First-principles data

rhombohedral PSeBr (space group R3m) by PET-OMat-S+D3(BJ) (machine-learned potential) -> shear modulus (Hill average) 13.47 GPa, Young's modulus (Hill average) 34.11 GPa, elastic constant C11 71.71 GPa, elastic constant C12 27.84 GPa, elastic constant C13 6.05 GPa, elastic constant C33 28.15 GPa
orthorhombic RuTi2Si2 (space group Immm), +1.6% biaxial strain in the (001) plane, other dimensions held by PBEsol -> density of states within about 0.2 eV of the Fermi level 0.708 states/eV per atom, energy relative to the unstrained cell 11.36 meV/atom, mean in-plane stress, positive in tension 7.490 GPa
tetragonal Ta2TiSi2 (space group P4/mbm) by SCAN -> density of states within about 0.2 eV of the Fermi level 0.261 states/eV per atom
orthorhombic Si3C2Ge (space group Imm2) by MS1 -> density of states within about 0.2 eV of the Fermi level 0.127 states/eV per atom
hexagonal Al3Ag2Sr (space group P6/mmm), on the lattice of SrPd2Al3 by HISS (remark: without LO-TO splitting) -> top optical phonon 356 cm-1
Sc2SSe2 (space group Immm) by r2SCAN (remark: without LO-TO splitting) -> top optical phonon 296 cm-1
cubic HgNiRhSc (space group F-43m) by HSE06 -> computed band gap 0.00 eV
orthorhombic PdPt5 (space group Cmmm), +3% shear strain between [001] and [100] by r2SCAN -> mean distance to the nearest neighbour 2.739 Å, shortest distance from Pt to its first shell of neighbours 2.739 Å, longest distance from Pt to its first shell of neighbours 2.822 Å
hexagonal CsKS (space group P6_3/mmc) by PBEsol -> volume 33.3 Å³/atom
InGaTe2 (space group P3m1), +2.4% biaxial strain in the (0001) plane, other dimensions held by PET-OMat-S+D3(BJ) (machine-learned potential) -> lowest optical phonon at the zone centre (negative if imaginary) 17.67 cm⁻¹
K4Na2Li2Te3Se (space group Fmm2) by r2SCAN -> density 2.996 g/cm³, mean distance to the nearest neighbour 3.091 Å, lattice constant a 9.773 Å, lattice constant b 9.776 Å, lattice constant c 15.73 Å, mean distance from Te to its 4 nearest neighbours 3.003 Å
hexagonal diyttrium dioxide sulfide by HSE06+BSE -> refractive index at 589 nm with excitons 2.276; vs lab value: refractive index 2.16
In3Zn2Sn (space group P4/mmm) by LDA -> density of states within about 0.2 eV of the Fermi level 0.430 states/eV per atom
MgCd2S2Te (space group P3m1) by LDA -> elastic constant C44 12.98 GPa, Poisson's ratio (Hill average) 0.370, longitudinal speed of sound in a polycrystal 4.029 km/s, transverse speed of sound in a polycrystal 1.827 km/s, elastic Debye temperature 207.1 K
PbGeSi4 (space group P3m1) by LDA -> density of states within about 0.4 eV of the Fermi level 0.158 states/eV per atom
tetragonal NiTa (space group P4/mmm) by PBEsol -> lowest optical phonon at the zone centre (negative if imaginary) 174.3 cm⁻¹
orthorhombic CuCoLaCa (space group Amm2) by HSE06 -> lowest optical phonon at the zone centre (negative if imaginary) 32.48 cm⁻¹
orthorhombic dititanium trisulfide (space group Immm) by MS-PBEl (remark: doubtful: the cells may be in different spin or electronic states, so their differences needn't come from the stated change) -> density of states within about 0.4 eV of the Fermi level 0.521 states/eV per atom
rhombohedral ZrHf2N2 (space group R-3m) by PET-MAD-S 1.6 (machine-learned potential) -> volume 14.1 Å³/atom
K2AlGaSe4 (space group I-4) by PBEsol -> hole mass (harmonic mean over directions) 0.605 m_e, highest zone-centre vibration of the computed cell 365.0 cm⁻¹, energy of mixing from KGaSe2 and KAlSe2 in the I-42d structure 0.289 meV/atom
trigonal Pb4SiGe3 (space group P3m1) by r2SCAN+SOC -> density of states within about 0.2 eV of the Fermi level 0.162 states/eV per atom
monoclinic NbTaMg4N6 (space group C2) by r2SCAN -> mean electronic relative permittivity 7.830, long-wavelength refractive index (mean over directions) 2.798
monoclinic V2GaCrO8 (space group C2/m) by PBEsol -> elastic Debye temperature 547.5 K
tetragonal SnZn2AuBa (space group I4mm) by PBEsol -> elastic constant C33 89.40 GPa, elastic constant C44 26.12 GPa, Poisson's ratio (Hill average) 0.324, longitudinal speed of sound in a polycrystal 3.397 km/s, transverse speed of sound in a polycrystal 1.734 km/s, elastic Debye temperature 202.4 K
rhombohedral AlB4P3As2 (space group R3m), at 1.5 GPa by SG4 -> volume 13.6 Å³/atom
hexagonal SnSc4C2Se (space group P-6m2) by PBEsol (remark: doubtful) -> resistivity from phonons at 300 K (along c) 2792 μΩ cm
Ti3WRu2 (space group P4/mmm) by HSE06 -> volume 14.8 Å³/atom
trigonal ZnCdMg4O6 (space group P-3m1) by SevenNet-0+D3(BJ) (machine-learned potential) (remark: without LO-TO splitting) -> top optical phonon 605 cm-1
hexagonal Al3Zn (space group P-6m2) by PBEsol -> phonon-limited resistivity at 300 K 5.1 μΩ cm
K2Li4BiSb (space group Pmm2), -2.25% uniaxial strain along [001] by WC -> computed band gap 0.59 eV
monoclinic Ge5S4Se (space group C2/m) by PET-OMat-S (machine-learned potential) (remark: without LO-TO splitting) -> top optical phonon 212 cm-1
tetragonal In2LuLa5N2 (space group I4/mmm) by r2SCAN (remark: without LO-TO splitting) -> top optical phonon 397 cm-1